First-principles data

Task: estimate the B2GP-PLYP-D3(BJ)//ωB97X-D3(BJ) result for gaseous WCl2Br2⁻ (quartet, anion of: dibromodichlorotungsten) (remark: the doublet is spin-contaminated, so the true gap may differ much).
Answer: electronic energy of the doublet relative to the quartet 0.32 eV

Task: estimate the B2GP-PLYP-D3(BJ)//ωB97X-D3(BJ) result for gaseous PdOF (name: fluorooxopalladium) (remark: the doublet is spin-contaminated, so the true gap may differ much).
Answer: electronic energy of the doublet relative to the quartet 0.35 eV

Q: What does B2GP-PLYP-D3(BJ)//ωB97X-D3(BJ) give for gaseous TiCp (name: (cyclopentadienyl)titanium) (remark: the doublet is spin-contaminated, so the true gap may differ much; a ground state's spin is unsure)?
A: The electronic energy of the doublet relative to the quartet is 0.19 eV.

Task: estimate the PBE0-D3(BJ)//ωB97X-D3(BJ) result for gaseous Fe(CO)3(NMe3)⁺ (quartet, cation of: tricarbonyl(trimethylamine)iron) (remark: a ground state's spin is unsure).
Answer: electronic energy of the doublet relative to the quartet 0.17 eV

Q: What does B2GP-PLYP-D3(BJ)//ωB97X-D3(BJ) give for gaseous RhCp(OH2)⁻ (quartet, in loosely held pieces, anion of: aqua(cyclopentadienyl)rhodium)?
A: The electronic energy of the doublet relative to the quartet is 0.37 eV.

Task: estimate the ωB97M-V//ωB97X-D3(BJ) result for gaseous RhClBr (name: bromochlororhodium).
Answer: electronic energy of the doublet relative to the quartet 0.43 eV

Q: What does ωB97M-V//ωB97X-D3(BJ) give for gaseous Fe(CO)⁻ (quartet, anion of: carbonyliron) (remark: the doublet is spin-contaminated, so the true gap may differ much; spin-contaminated)?
A: The electronic energy of the doublet relative to the quartet is 0.49 eV.

Q: What does PBE0-D3(BJ)//ωB97X-D3(BJ) give for gaseous RhF⁻ (quartet, anion of: rhodium monofluoride) (remark: the doublet is spin-contaminated, so the true gap may differ much; a ground state's spin is unsure)?
A: The electronic energy of the doublet relative to the quartet is 0.06 eV.

Task: estimate the r²SCAN-D4//ωB97X-D3(BJ) result for gaseous NiClBr⁺ (quartet, cation of: bromochloronickel) (remark: the doublet is spin-contaminated, so the true gap may differ much; a ground state's spin is unsure).
Answer: electronic energy of the doublet relative to the quartet 0.37 eV

Task: estimate the PBE0-D3(BJ)//ωB97X-D3(BJ) result for gaseous RhCl⁺ (quartet, cation of: rhodium monochloride) (remark: the doublet is spin-contaminated, so the true gap may differ much).
Answer: electronic energy of the doublet relative to the quartet 0.44 eV

Task: estimate the r²SCAN-D4//ωB97X-D3(BJ) result for gaseous NiCl2(NMe3)⁺ (quartet, in loosely held pieces, cation of: dichloro(trimethylamine)nickel) (remark: the doublet is spin-contaminated, so the true gap may differ much).
Answer: electronic energy of the doublet relative to the quartet 0.58 eV

Q: What does B2GP-PLYP-D3(BJ)//ωB97X-D3(BJ) give for gaseous MoCl3(PMe3) (name: trichloro(trimethylphosphine)molybdenum) (remark: a ground state's spin is unsure)?
A: The electronic energy of the doublet relative to the quartet is 0.04 eV.

Task: estimate the B2GP-PLYP-D3(BJ)//ωB97X-D3(BJ) result for gaseous Ni(OH)(Me-amd)⁺ (quartet, cation of: (N,N'-dimethylacetamidinato)(hydroxo)nickel) (remark: the doublet is spin-contaminated, so the true gap may differ much; a ground state's spin is unsure).
Answer: electronic energy of the doublet relative to the quartet 0.06 eV

Q: What does ωB97M-V//ωB97X-D3(BJ) give for gaseous IrFCl3 (name: trichlorofluoroiridium)?
A: The electronic energy of the doublet relative to the quartet is 0.44 eV.

Q: What does ωB97M-V//ωB97X-D3(BJ) give for gaseous ReO2 (name: rhenium dioxide) (remark: the doublet is spin-contaminated, so the true gap may differ much)?
A: The electronic energy of the doublet relative to the quartet is 0.24 eV.

Task: estimate the PBE0-D3(BJ)//ωB97X-D3(BJ) result for gaseous TaH3⁻ (quartet, anion of: tantalum trihydride) (remark: the doublet is spin-contaminated, so the true gap may differ much).
Answer: electronic energy of the doublet relative to the quartet 0.47 eV